Simulation summary

GeI2 (space group R-3m), sheet, 3 layers by rVV10 → CBM effective mass 0.22 mₑ
cubic Fe<sub>4</sub>VSc (space group No. 216) by r2SCAN (remark: doubtful) → electronic density of states near the Fermi level (within about 0.4 eV) 0.740 states/eV per atom, degree of spin polarisation around E<sub>F</sub> -39.05 %, largest local magnetic moment (spin contribution) 2.658 μB
hexagonal Y<sub>2</sub>AsSb (space group No. 194), (11-20) surface, 4.2 Å thin film by r2SCAN → average nearest-neighbor distance ⟨d<sub>NN</sub>⟩ 2.826 Å, film thickness (nucleus to nucleus) 2.829 Å, shortest interatomic distance 2.766 Å
CaGa2Al2 (space group P4/nmm), (100) surface, 4.3 Å film by r2SCAN → average nearest-neighbor distance ⟨d<sub>NN</sub>⟩ 2.681 Å, film thickness (nucleus to nucleus) 2.569 Å, shortest interatomic distance 2.568 Å